Computed values

We ran HSEsol on Ga replacing Ge in As1 Ge3 La1 Rh6 (P-6m2) (substitution level 1/9) and found that its mean density of states in a window of roughly ±0.4 eV centred on EF is 0.257 states/eV per atom.

We ran DFT-HSE06 on Al1 As2 Ti6 (P-62m) and found that its mean density of states in a window of roughly ±0.4 eV centred on EF is 0.328 states/eV per atom, its modulus of rigidity (Hill average) is 78.82 GPa, its modulus of elasticity (Hill average) is 199.2 GPa, its C11 is 264.3 GPa, its C12 is 96.60 GPa and its C13 is 98.18 GPa.

We ran rev-vdW-DF2 on the neutral Nb vacancy in Nb1 V2 (Fd-3m) (24 atoms/cell) (remark: doubtful: the average over energy may be far from the value at the Fermi level itself, and can even change the other way) and found that its mean density of states in a window of roughly ±0.4 eV centred on EF is 1.343 states/eV per atom.

We ran DFT-r2SCAN on Zn replacing Fe in Fe2 P4 Sr1 (I4/mmm) (substitution level 1/8) and found that its mean density of states in a window of roughly ±0.4 eV centred on EF is 0.400 states/eV per atom, its spin polarisation near the Fermi level is -9.08 %, its total magnetic moment per cell is 8.154 μB and its max. atomic spin moment ms is 1.512 μB.

When Co replacing Cu in Cu1 Pt7 (Fm-3m) (substitution level 1/4) is calculated with DFT-PBEsol (remark: doubtful), the mean density of states in a window of roughly ±0.4 eV centred on EF is 1.194 states/eV per atom, the total magnetic moment per cell is 4.18 μB and the max. atomic spin moment ms is 2.205 μB.

When As replacing Ge in Ca1 Ge2 Pd5 Y1 (P4/mmm) (substitution level 1/8) is calculated with optB88-vdW, the mean density of states in a window of roughly ±0.4 eV centred on EF is 0.466 states/eV per atom.

We ran DFT-r2SCAN on Zn replacing Co in Co4 Ge4 Zr3 (C2/m) (substitution level 1/12) and found that its mean density of states in a window of roughly ±0.4 eV centred on EF is 0.604 states/eV per atom.

When Hf3 Se8 Ta1 (P2/m) is calculated with r2SCAN+D3(BJ), the mean density of states in a window of roughly ±0.4 eV centred on EF is 0.273 states/eV per atom.

We ran BEEF-vdW on B4 Co2 Fe1 Ni1 (Pm) and found that its mean density of states in a window of roughly ±0.4 eV centred on EF is 0.396 states/eV per atom.

When a neutral Ag vacancy (site 2 of 2) in TiAg3Zn12 (P4/mmm) (32-atom cell) is calculated with r2SCAN+SOC, the mean density of states in a window of roughly ±0.4 eV centred on EF is 0.325 states/eV per atom.

When In replacing Ge in L12 Ni3Ge (Pm-3m) (substitution level 1/8) is calculated with BEEF-vdW, the mean density of states in a window of roughly ±0.4 eV centred on EF is 0.875 states/eV per atom.

When a neutral Co-on-In antisite (8-fold site) in Au1 Co1 In3 (P3m1) (30 atoms/cell) is calculated with DFT-HSE06 (remark: doubtful: the average over energy may be far from the value at the Fermi level itself, and can even change the other way), the mean density of states in a window of roughly ±0.4 eV centred on EF is 0.291 states/eV per atom.

When Au substituting for Pt in Nb2Mn3Pt (R-3m) (1 in 4) is calculated with DFT-HSE06, the mean density of states in a window of roughly ±0.4 eV centred on EF is 0.613 states/eV per atom.

We ran optB88-vdW on Fe8 Ga3 Ni1 (C2) (dopants on mutually distant sites) and found that its mean density of states in a window of roughly ±0.4 eV centred on EF is 0.749 states/eV per atom, its spin polarisation near the Fermi level is -32.53 %, its total magnetic moment per cell is 36.44 μB and its max. atomic spin moment ms is 2.288 μB.

We ran r2SCAN+rVV10 on Zr substituting for Y in YB4 (P4/mbm) (1 in 8) and found that its mean density of states in a window of roughly ±0.4 eV centred on EF is 0.112 states/eV per atom.

When a neutral Si-on-W antisite (3-fold site) in C2 Si1 Ti2 W1 (P3m1) (48 atoms/cell) is calculated with DFT-HSE06, the mean density of states in a window of roughly ±0.4 eV centred on EF is 0.280 states/eV per atom.

When Au1 Pd1 Sb4 (P4/mmm) is calculated with LDA (VWN)+SOC, the mean density of states in a window of roughly ±0.4 eV centred on EF is 0.376 states/eV per atom.

We ran DFT-HSE06 on Ni3 Rh1 Ta2 (Amm2) and found that its mean density of states in a window of roughly ±0.4 eV centred on EF is 0.324 states/eV per atom and its highest Γ-point phonon frequency of the simulation cell is 258.7 1/cm.

When In2 P1 Sb1 (Amm2) is calculated with DFT-PBEsol, the mean density of states in a window of roughly ±0.4 eV centred on EF is 0.404 states/eV per atom.

We ran vdW-DF on a neutral Ti-on-Ta antisite in Hf2 N1 Ta1 Ti1 (P4/mmm) (30 atoms/cell) and found that its mean density of states in a window of roughly ±0.4 eV centred on EF is 0.793 states/eV per atom.

We ran r2SCAN+SOC on C2 Hf2 Zr1 (R-3m) and found that its mean density of states in a window of roughly ±0.4 eV centred on EF is 0.463 states/eV per atom.

We ran TM on Hf1 Ir9 Sc2 (P4/mmm) and found that its mean density of states in a window of roughly ±0.4 eV centred on EF is 0.885 states/eV per atom.

When Ba1 Ga1 Mg1 (P4/nmm) is calculated with optPBE-vdW, the mean density of states in a window of roughly ±0.4 eV centred on EF is 0.774 states/eV per atom.

We ran DFT-PBEsol on the neutral Zn vacancy in Cu1 Rh2 Sc4 Zn1 (R-3m) (32 atoms/cell) and found that its mean density of states in a window of roughly ±0.4 eV centred on EF is 0.681 states/eV per atom.

We ran DFT-HSE06 on In replacing Sn in Au2 Mg4 Sn1 (R-3m) (substitution level 1/4) and found that its mean density of states in a window of roughly ±0.4 eV centred on EF is 0.299 states/eV per atom.

When Al5 Ir1 Ti1 (P4/mmm) is calculated with HISS, the mean density of states in a window of roughly ±0.4 eV centred on EF is 0.292 states/eV per atom.

We ran DFT-r2SCAN on a neutral Ir vacancy in IrO2 (P42/mnm) (24-atom cell) and found that its mean density of states in a window of roughly ±0.4 eV centred on EF is 0.534 states/eV per atom.

When Pt replacing Ni (next to 1 Ge, 3 Ni, 6 Ru and 4 Si) in Ge2 Ni5 Ru2 Si2 (P3m1) (substitution level 1/15) is calculated with r2SCAN+SOC, the mean density of states in a window of roughly ±0.4 eV centred on EF is 0.569 states/eV per atom.

When Al4 Rh1 Ru3 (Fmmm) is calculated with DFT-PBEsol (remark: doubtful), the mean density of states in a window of roughly ±0.4 eV centred on EF is 0.589 states/eV per atom.

We ran DFT-PBEsol on Cd substituting for Cu in Cu2FeSnS4 (I-42m) (1 in 8) (remark: not the ground state; doubtful: the moment doesn't fit the electron count, so bands are partly filled on this k-mesh) and found that its mean density of states in a window of roughly ±0.4 eV centred on EF is 0.402 states/eV per atom, its spin polarisation near the Fermi level is -49.36 %, its total magnetic moment per cell is 14.51 μB and its max. atomic spin moment ms is 2.881 μB.

When a neutral V vacancy (site 1 of 2) in V3Mo5N8 (P2/m) (32-atom cell) is calculated with DFT-HSE06, the mean density of states in a window of roughly ±0.4 eV centred on EF is 0.207 states/eV per atom, the spin polarisation near the Fermi level is -7.40 %, the total magnetic moment per cell is 0.422 μB and the max. atomic spin moment ms is 1.713 μB.

When Si replacing Sn in P2 Rh5 Sn1 Y1 (P4/mmm) (substitution level 1/4) is calculated with DFT-r2SCAN, the mean density of states in a window of roughly ±0.4 eV centred on EF is 0.392 states/eV per atom.